Simulation summary

At the DFT-r2SCAN level, RhMgGe (I4/mmm, tetragonal) shows an electric field gradient Vzz at Mg of -1.20 ×10²¹ V/m², an EFG asymmetry parameter η at the Mg site of 0.00, a magnitude of e²qQ/h at the Mg site of 5.78 MHz, a frequency of the uppermost Mg NQR line of 1.73 MHz, an electric field gradient Vzz at Rh of 1.97 ×10²¹ V/m² and an EFG asymmetry parameter η at the Rh site of 0.40. According to r2SCAN+U, ZnMg14CuO16 (Pmmm, orthorhombic) has an electric field gradient Vzz at Cu of 22.2 ×10²¹ V/m², an EFG asymmetry parameter η at the Cu site of 0.94, a magnitude of e²qQ/h at the Cu site of 118 MHz, a frequency of the uppermost Cu NQR line of 67.0 MHz, an electric field gradient Vzz at Zn of 2.71 ×10²¹ V/m² and an EFG asymmetry parameter η at the Zn site of 0.66. According to DFT-r2SCAN, Mg2AgIn (I4/mmm) has an electric field gradient Vzz at In of -1.99 ×10²¹ V/m², an EFG asymmetry parameter η at the In site of 0.00, a magnitude of e²qQ/h at the In site of 37.1 MHz and a frequency of the uppermost In NQR line of 6.18 MHz. According to DFT-r2SCAN, Y3Fe7Al2 (R-3m) has an electric field gradient Vzz at Al of -2.67 ×10²¹ V/m², an EFG asymmetry parameter η at the Al site of 0.00, a magnitude of e²qQ/h at the Al site of 9.46 MHz and a frequency of the uppermost Al NQR line of 2.84 MHz. At the DFT-r2SCAN level, RhNb2Ti (P4mm, tetragonal) shows an electric field gradient Vzz at Ti of 0.46 ×10²¹ V/m², an EFG asymmetry parameter η at the Ti site of 0.00, a magnitude of e²qQ/h at the Ti site of 2.73 MHz, a frequency of the uppermost Ti NQR line of 0.586 MHz, an electric field gradient Vzz at Rh of -9.32 ×10²¹ V/m² and an EFG asymmetry parameter η at the Rh site of 0.00. According to DFT-r2SCAN, Pd3EuS4 (Pm-3n, cubic) has an electric field gradient Vzz at Eu of 0.00 ×10²¹ V/m², an electric field gradient Vzz at S of -14.4 ×10²¹ V/m², an EFG asymmetry parameter η at the S site of 0.00, a magnitude of e²qQ/h at the S site of 24.2 MHz and a frequency of the uppermost S NQR line of 12.1 MHz. According to r2SCAN+U, Pu2TlF8 (C2/m, monoclinic) has an electric field gradient Vzz at Tl of 1.66 ×10²¹ V/m² and an EFG asymmetry parameter η at the Tl site of 0.63. According to r2SCAN+rVV10, CdCs4Cl6 (R-3c, rhombohedral) has an electric field gradient Vzz at Cd of -0.027 ×10²¹ V/m², an EFG asymmetry parameter η at the Cd site of 0.00, an electric field gradient Vzz at Cl of 6.64 ×10²¹ V/m², an EFG asymmetry parameter η at the Cl site of 0.14, a magnitude of e²qQ/h at the Cl site of 13.1 MHz and a frequency of the uppermost Cl NQR line of 6.58 MHz. At the DFT-r2SCAN level, AgPd5 (Pmmn, orthorhombic) shows an electric field gradient Vzz at Ag of -0.23 ×10²¹ V/m² and an EFG asymmetry parameter η at the Ag site of 0.39. At the DFT-r2SCAN level, AlMn3Zr2 (P6_3/mmc, hexagonal) shows an electric field gradient Vzz at Zr of -0.99 ×10²¹ V/m², an EFG asymmetry parameter η at the Zr site of 0.15, a magnitude of e²qQ/h at the Zr site of 4.22 MHz, a frequency of the uppermost Zr NQR line of 1.26 MHz, an electric field gradient Vzz at Mn of 2.77 ×10²¹ V/m² and an EFG asymmetry parameter η at the Mn site of 0.42. According to r2SCAN+U+rVV10, MnTlLiCl6 (P312, trigonal) has an electric field gradient Vzz at Li of -0.019 ×10²¹ V/m², an EFG asymmetry parameter η at the Li site of 0.00, a magnitude of e²qQ/h at the Li site of 0.019 MHz, a frequency of the uppermost Li NQR line of 0.009 MHz, an electric field gradient Vzz at Tl of 0.49 ×10²¹ V/m² and an EFG asymmetry parameter η at the Tl site of 0.00. According to DFT-r2SCAN, BiZn2Au2 (I4/mmm, tetragonal) has an electric field gradient Vzz at Zn of 0.44 ×10²¹ V/m², an EFG asymmetry parameter η at the Zn site of 0.00, a magnitude of e²qQ/h at the Zn site of 1.30 MHz, a frequency of the uppermost Zn NQR line of 0.389 MHz, an electric field gradient Vzz at Bi of -4.55 ×10²¹ V/m² and an EFG asymmetry parameter η at the Bi site of 0.00. According to DFT-r2SCAN, Zn4Pt5Rh (P4/mmm, tetragonal) has an electric field gradient Vzz at Rh of -3.05 ×10²¹ V/m² and an EFG asymmetry parameter η at the Rh site of 0.00. At the r2SCAN+rVV10 level, InPbKCl6 (P-31c, trigonal) shows an electric field gradient Vzz at K of 0.23 ×10²¹ V/m², an EFG asymmetry parameter η at the K site of 0.00, a magnitude of e²qQ/h at the K site of 0.338 MHz, a frequency of the uppermost K NQR line of 0.169 MHz, an electric field gradient Vzz at Pb of 8.00 ×10²¹ V/m² and an EFG asymmetry parameter η at the Pb site of 0.00. According to r2SCAN+rVV10, K2Sc2ZrS6 (C2/m) has an electric field gradient Vzz at K of -2.27 ×10²¹ V/m², an EFG asymmetry parameter η at the K site of 0.02, a magnitude of e²qQ/h at the K site of 3.32 MHz, a frequency of the uppermost K NQR line of 1.66 MHz, an electric field gradient Vzz at Sc of 0.139 ×10²¹ V/m² and an EFG asymmetry parameter η at the Sc site of 0.60. According to DFT-r2SCAN, GeB4O7 (Pmn2_1, orthorhombic) has an electric field gradient Vzz at Ge of -12.2 ×10²¹ V/m², an EFG asymmetry parameter η at the Ge site of 0.08, a magnitude of e²qQ/h at the Ge site of 57.7 MHz and a frequency of the uppermost Ge NQR line of 9.62 MHz. According to r2SCAN+rVV10, BiSnSe3 (P21/m) has an electric field gradient Vzz at Bi of 4.86 ×10²¹ V/m², an EFG asymmetry parameter η at the Bi site of 0.32, a magnitude of e²qQ/h at the Bi site of 49.6 MHz, a frequency of the uppermost Bi NQR line of 8.19 MHz, an electric field gradient Vzz at Sn of 1.25 ×10²¹ V/m² and an EFG asymmetry parameter η at the Sn site of 0.94. At the DFT-r2SCAN level, SrCuO4 (P-1, triclinic) shows an electric field gradient Vzz at Sr of -7.89 ×10²¹ V/m², an EFG asymmetry parameter η at the Sr site of 0.65, a magnitude of e²qQ/h at the Sr site of 58.2 MHz, a frequency of the uppermost Sr NQR line of 9.35 MHz, an electric field gradient Vzz at Cu of -10.3 ×10²¹ V/m² and an EFG asymmetry parameter η at the Cu site of 0.68. At the DFT-r2SCAN level, In3NiSr3 (C2/m, monoclinic) shows an electric field gradient Vzz at Ni of 0.98 ×10²¹ V/m², an EFG asymmetry parameter η at the Ni site of 0.55, a magnitude of e²qQ/h at the Ni site of 3.84 MHz and a frequency of the uppermost Ni NQR line of 2.02 MHz. At the DFT-r2SCAN level, Y2AgAl (Pmma) shows an electric field gradient Vzz at Ag of 1.43 ×10²¹ V/m², an EFG asymmetry parameter η at the Ag site of 0.67, an electric field gradient Vzz at Al of 0.46 ×10²¹ V/m², an EFG asymmetry parameter η at the Al site of 0.24, a magnitude of e²qQ/h at the Al site of 1.65 MHz and a frequency of the uppermost Al NQR line of 0.489 MHz. At the DFT-r2SCAN level, PtSr2Ba3 (Immm, orthorhombic) shows an electric field gradient Vzz at Sr of -1.24 ×10²¹ V/m², an EFG asymmetry parameter η at the Sr site of 0.03, a magnitude of e²qQ/h at the Sr site of 9.17 MHz and a frequency of the uppermost Sr NQR line of 1.53 MHz. At the r2SCAN+rVV10 level, C14H12CdN4OS2 (C2/c, monoclinic) shows an electric field gradient Vzz at S of 21.7 ×10²¹ V/m², an EFG asymmetry parameter η at the S site of 0.22, a magnitude of e²qQ/h at the S site of 36.4 MHz and a frequency of the uppermost S NQR line of 18.4 MHz. According to DFT-r2SCAN, Rh8MnY3 (R3m, rhombohedral) has an electric field gradient Vzz at Mn of -0.81 ×10²¹ V/m², an EFG asymmetry parameter η at the Mn site of 0.26, a magnitude of e²qQ/h at the Mn site of 6.42 MHz and a frequency of the uppermost Mn NQR line of 1.90 MHz. According to DFT-r2SCAN, BiNi2Sc5 (I4/mcm, tetragonal) has an electric field gradient Vzz at Ni of -2.96 ×10²¹ V/m², an EFG asymmetry parameter η at the Ni site of 0.16, a magnitude of e²qQ/h at the Ni site of 11.6 MHz, a frequency of the uppermost Ni NQR line of 5.83 MHz, an electric field gradient Vzz at Bi of 0.51 ×10²¹ V/m² and an EFG asymmetry parameter η at the Bi site of 0.00.